Simulation summary

Formula  Space group  System  Functional  Remark  E_f [eV]
intermetallic Mg6YAg4  P-6m2  neutral magnesium vacancy (V(Mg)) (4-fold site), 33-atom cell, from the pure elements  GAM  doubtful: it includes the strain energy of another functional's geometry  0.59
intermetallic LaRhPdGa2  P4/nmm  neutral rhodium vacancy (V(Rh)), 30-atom cell, from the pure elements  HSE06  doubtful: it includes the strain energy of another functional's geometry  2.08
intermetallic NbCo4Ni  F-43m  neutral nickel vacancy (V(Ni)), 24-atom cell, from the pure elements  HSE06  doubtful: it includes the strain energy of another functional's geometry  1.51
calcium zirconium tin nitride (Ca2ZrSnN4)  P2/m  neutral calcium self-interstitial (Ca(i)), 32-atom cell, from the pure elements  r2SCAN+D3(BJ)-ATM  -  6.66
intermetallic TaMnRuGa  F-43m  neutral manganese antisite on the ruthenium site (Mn(Ru)), 32-atom cell, from the pure elements  PBEsol  -  0.41
indium gallium aluminum selenide (InGa3Al4Se8)  P3m1  neutral gallium antisite on the selenium site (Ga(Se)) (site 5 of 8), 48-atom cell, from the pure elements  HSE06+D3(BJ)  doubtful: it includes the strain energy of another functional's geometry  3.45
ZrFe4Al8  I4/mmm  neutral Fe-on-Al antisite (12-fold site), 26-atom cell, from the pure elements  PET-OMat-S (machine-learned potential)  -  0.29
intermetallic PtPdIn  C2/m  neutral platinum vacancy (V(Pt)) (next to 6 In, 4 Pd and 2 Pt), 36-atom cell, from the pure elements  r2SCAN+SOC  doubtful: it includes the strain energy of another functional's geometry  1.20
CHf6N2  P-31m  neutral carbon self-interstitial (C(i)), 27-atom cell, from the pure elements  PET-OMAD-S (machine-learned potential)  -  -1.54
NaFe2BiO6  R3  neutral Fe vacancy (site 1 of 2), 40-atom cell, from the pure elements  r2SCAN  -  5.49
Ge7Si6Sn3  Cm  neutral silicon antisite on the germanium site (Si(Ge)) (site 1 of 7), 48-atom cell, from the pure elements  HSE06  doubtful: it includes the strain energy of another functional's geometry  0.08
Ca2Cu4PSi3  P4mm  neutral silicon vacancy (V(Si)) (site 1 of 3), 30-atom cell, from the pure elements  PBEsol  -  2.10
intermetallic Ir3Rh  C2/m  neutral iridium antisite on the rhodium site (Ir(Rh)), 32-atom cell, Ir-rich  PBEsol  -  -0.01
Hf3S5Te  P31m  neutral hafnium vacancy (V(Hf)), 54-atom cell, from the pure elements  PBEsol  doubtful: it includes the strain energy of another functional's geometry  6.88
Ge5La8Te  I-4  neutral lanthanum vacancy (V(La)) (9-fold site), 28-atom cell, from the pure elements  rMS-RPBEl  doubtful: it includes the strain energy of another functional's geometry  2.13
intermetallic Ru2CuZn9  P4/mmm  neutral ruthenium antisite on the zinc site (Ru(Zn)) (site 4 of 4), 48-atom cell, from the pure elements  PET-MAD-S 1.6 (machine-learned potential)  -  0.42
Ag2FeGeSe4  Pmn21  neutral germanium self-interstitial (Ge(i)), 32-atom cell, from the pure elements  PBEsol  -  0.79
intermetallic Pd2Ag5  P-1  neutral silver vacancy (V(Ag)) (next to 6 Ag and 6 Pd), 28-atom cell, Ag-rich  r2SCAN  -  1.27
zirconium titanium indium selenide (Zr3TiIn3Se8)  R-3m  neutral zirconium vacancy (V(Zr)), 30-atom cell, from the pure elements  PET-OMAD-S (machine-learned potential)  -  2.69
Hg4Se3Te  Pmn21  neutral mercury vacancy (V(Hg)) (site 1 of 3), 32-atom cell, from the pure elements  LDA  doubtful  2.25
intermetallic Hf6Ir5Rh  P-1  neutral hafnium self-interstitial (Hf(i)), 24-atom cell, from the pure elements  HSE06  doubtful: it includes the strain energy of another functional's geometry  5.90
sodium cadmium tin chloride (Na2CdSnCl6)  R3  neutral tin antisite on the sodium site (Sn(Na)) (site 2 of 2), 30-atom cell, from the pure elements  PBEsol  -  3.59
SnGe13C2  Cm  neutral C vacancy (site 1 of 2), 48-atom cell, from the pure elements  HSE06  doubtful: it includes the strain energy of another functional's geometry  -2.04
intermetallic ZrNbAl4  F-43m  neutral aluminum vacancy (V(Al)), 24-atom cell, from the pure elements  HSE06  doubtful: it includes the strain energy of another functional's geometry  0.69
intermetallic Ti2Ta5Nb  I4/mmm  neutral tantalum vacancy (V(Ta)) (next to 8 Ta), 32-atom cell, from the pure elements  PET-MAD-S 1.6 (machine-learned potential)  -  2.87
intermetallic Mg2TiGa  P4/mmm  neutral titanium vacancy (V(Ti)), 32-atom cell, from the pure elements  PBEsol  -  1.20
PtAu4Ag  Cmc21  neutral Ag-on-Au antisite (next to 3 Ag, 7 Au and 2 Pt), 36-atom cell, from the pure elements  r2SCAN+SOC  doubtful: it includes the strain energy of another functional's geometry  -0.08
intermetallic Mg2Ga9Al  P4/mmm  neutral gallium vacancy (V(Ga)) (site 1 of 4), 24-atom cell, from the pure elements  PBEsol  -  0.37
As3In4Sb  Pmm2  neutral indium vacancy (V(In)) (next to 3 As and 1 Sb), 32-atom cell, from the pure elements  PBEsol  doubtful: the k-mesh, or the interpolation on it, may be too coarse  2.50
calcium aluminum silicide (Ca4Al3Si)  Pmm2  neutral calcium vacancy (V(Ca)) (next to 3 Al and 4 Si), 32-atom cell, from the pure elements  LDA  doubtful: it includes the strain energy of another functional's geometry  2.88
intermetallic Ca4CuGa  I422  neutral copper vacancy (V(Cu)), 24-atom cell, from the pure elements  AM05  doubtful: it includes the strain energy of another functional's geometry  0.23
scandium hafnium zirconium nitride (ScHfZr2N4)  P2/m  neutral carbon at an interstitial site (C(i)), 32-atom cell, from the pure elements  HSE06  doubtful: it includes the strain energy of another functional's geometry  4.40